Calculated properties

1. Bi4O4TeSe [Cmmm, orthorhombic], +2% uniaxial strain along [010], other dimensions held: MACE-MPA-0 (machine-learned potential) energy relative to the unstrained cell 2.632 meV/atom, uniaxial stress, positive in tension 2.076 GPa
2. Li2BaTa2O7 [I4/mmm], +1.5% uniaxial strain along [110], other dimensions held: PET-OMat-S (machine-learned potential) energy relative to the unstrained cell 2.587 meV/atom, uniaxial stress, positive in tension 4.358 GPa
3. cubic LaAlO3 [Pm-3m], +2% biaxial strain in the (001) plane, other dimensions held: DFT (PBE) energy relative to the unstrained cell 11.40 meV/atom, mean in-plane stress, positive in tension 8.107 GPa
4. Zr7P4O8 [P-1, triclinic], +0.5% uniaxial strain along [010]: DFT (PBEsol) energy relative to the unstrained cell 0.094 meV/atom, uniaxial stress, positive in tension 0.499 GPa
5. Ca2H3PO6 [P-62m], +3.6% uniaxial strain along [0001]: MACE-MPA-0 (machine-learned potential) energy relative to the unstrained cell 3.220 meV/atom, uniaxial stress, positive in tension 2.617 GPa
6. ordered Ga0.75Al0.25As0.75Sb0.25 [Cm, monoclinic], +3.6% shear strain between [010] and [100]: GFN1-xTB (tight binding) energy relative to the unstrained cell 2.029 meV/atom, shear stress 0.738 GPa
7. wurtzite ZnS [P63mc], +2% biaxial strain in the (10-10) plane: Stillinger-Weber (force field) energy relative to the unstrained cell 4.538 meV/atom, mean in-plane stress, positive in tension 1.790 GPa
8. Sn2GeSe6 [P-31m], -1.2% biaxial strain in the (0001) plane: r2SCAN+D3(BJ) energy relative to the unstrained cell 3.386 meV/atom, mean in-plane stress, positive in tension -1.809 GPa
9. FePtNi [P3m1, trigonal], +1% biaxial strain in the (0001) plane: SevenNet-l3i5 (machine-learned potential) energy relative to the unstrained cell 2.497 meV/atom, mean in-plane stress, positive in tension 2.836 GPa
10. TaSnS4, sheet, -1.2% biaxial strain in its plane: DFT (PBE) (remark: doubtful) energy relative to the unstrained cell 2.781 meV/atom
11. Pb3HfNb2O9 [Cmmm, orthorhombic], +2.4% biaxial strain in the (001) plane: DFT (PBE) (remark: doubtful) energy relative to the unstrained cell 15.65 meV/atom
12. ordered NbW0.5Mo0.5S4 [P-6m2, hexagonal], +1% uniaxial strain along [11-20]: rev-vdW-DF2 energy relative to the unstrained cell 0.879 meV/atom, uniaxial stress, positive in tension 1.759 GPa